Computed values

Calculations on the hexagonal Zn2Mn3O8(10-13) surface (P63mc) with r²SCAN+U (remark: perhaps lowered by a distortion) yield an E_surf of 1.27 J m-2.
Calculations on the (100) surface of Mg3SbN (Pm-3m) with r²SCAN+rVV10 yield an E_surf of 1.20 J m-2.
Calculations on the cubic Cs2RbYBr6(100) surface (Fm-3m) with r²SCAN+rVV10 (remark: perhaps lowered by a distortion) yield an E_surf of 0.20 J m-2.
With r²SCAN, we obtain for the cubic Sr2FeH6(331) surface (Fm-3m) (spin-unpolarized) an E_surf of 0.77 J m-2.
Calculations on the tetragonal WSi(001) surface (P4/nmm) with r²SCAN yield an E_surf of 2.51 J m-2.
Calculations on the trigonal GdZnGaGe2(10-13) surface (P3m1) with r²SCAN yield an E_surf of 0.87 J m-2.
With r²SCAN, we obtain for the delafossite PdRhO2(10-11) surface an E_surf of 1.57 J m-2.
Calculations on the (100) surface of TiCoBi (F-43m) (no spin) with GGA-PBEsol yield an E_surf of 1.71 J m-2.
Calculations on the tetragonal ScPd2Si2(102) surface (I4/mmm) with r²SCAN yield an E_surf of 1.47 J m-2.
Calculations on the tetragonal Ca2Zn7Al(100) surface (P-4m2) with r²SCAN yield an E_surf of 1.07 J m-2.
With r²SCAN, we obtain for the (102) surface of BeZnSi2P4 (I-42m) an E_surf of 1.04 J m-2.
Calculations on the orthorhombic YFO(121) surface with r²SCAN+U yield an E_surf of 1.34 J m-2.
Calculations on the tetragonal Mg2TeSe(113) surface (P-4m2) with r²SCAN yield an E_surf of 0.55 J m-2.
With r²SCAN+rVV10, we obtain for the (101) surface of NdMgAsO (P4/nmm) an E_surf of 1.11 J m-2.
Calculations on the tetragonal Tl2HgSnS4(110) surface (I-42m) with r²SCAN yield an E_surf of 0.12 J m-2.
With r²SCAN+rVV10, we obtain for the triclinic C22H4O2F8(011) surface (P-1) an E_surf of 0.15 J m-2.